First-principles data

Pt2VSe6 (space group #164); r2SCAN+rVV10 (remark: doubtful: it includes the strain energy of another functional's geometry); ΔE_f: -0.56 eV atom⁻¹
YAgCs2I6 (space group #123); r²SCAN; ΔE_f: -1.55 eV atom⁻¹
In3PAs2 (space group #44); GGA-PBE; ΔE_f: -0.24 eV atom⁻¹
SnFe2 (space group #65); GGA-PBEsol; ΔE_f: 0.27 eV atom⁻¹
Al2GaScN4 (space group #123); PET-OMat-S (machine-learned potential); ΔE_f: -1.03 eV atom⁻¹
ErNi3P2 (space group P6/mmm); GGA-PBE; ΔE_f: -0.75 eV atom⁻¹
YLaP2 (space group #123); r²SCAN (remark: doubtful); ΔE_f: -1.81 eV atom⁻¹
Hf2WMoO8 (space group Cmmm); GGA-PBEsol (remark: doubtful: it includes the strain energy of another functional's geometry); ΔE_f: -2.70 eV atom⁻¹
Cd2PbGeO6 (space group R3); GGA-PBEsol; ΔE_f: -1.21 eV atom⁻¹
Cu3SbS4 (space group I-43m); DFT-LDA (remark: doubtful: it includes the strain energy of another functional's geometry); ΔE_f: 0.28 eV atom⁻¹ [experimental value: Cu3SbS4 (I-42m): formation enthalpy = -200 kJ/mol (298 K, EMF)]
ordered Sn1.5Si0.5C (space group #156); rev-vdW-DF2; ΔE_f: 0.47 eV atom⁻¹
Nb2VTaS10 (space group #8); BLYP; ΔE_f: -0.76 eV atom⁻¹
NbYPb2O6 (space group #225); r²SCAN; ΔE_f: -2.45 eV atom⁻¹
WGeSiO6 (space group #3); GGA-PBE; ΔE_f: -1.88 eV atom⁻¹
Nb2TaTiN4 (space group #166); AM05 (remark: doubtful: it includes the strain energy of another functional's geometry); ΔE_f: -1.26 eV atom⁻¹
FeScBa3O6 (space group #167); PBE+U; ΔE_f: -2.96 eV atom⁻¹
RuTaO4 (space group #47); DFT-LDA (remark: doubtful: it includes the strain energy of another functional's geometry); ΔE_f: -2.22 eV atom⁻¹
CuSbSe2 (space group #156); GGA-PBE; ΔE_f: -0.02 eV atom⁻¹ [experimental value: CuSbSe2 (Pnma): formation enthalpy = -98.5 kJ/mol (298 K, EMF)]
Ag8S (space group Immm); GGA-PBEsol; ΔE_f: 0.19 eV atom⁻¹
AlGa3In2P6 (space group #8); GGA-PBE; ΔE_f: -0.39 eV atom⁻¹
SnPbH4 (space group #129); rev-vdW-DF2 (remark: doubtful: it includes the strain energy of another functional's geometry); ΔE_f: 0.40 eV atom⁻¹
Gd2Cu6As5 (space group I4/mmm); PBE+U; ΔE_f: -0.41 eV atom⁻¹
InSe (space group #194); PBE+rVV10L; ΔE_f: -0.42 eV atom⁻¹ [experimental value: InSe (phase not stated): formation enthalpy = -118 kJ/mol (298.15 K)]
TaVO5 (space group Cmcm); GGA-PBEsol (remark: doubtful); ΔE_f: -2.41 eV atom⁻¹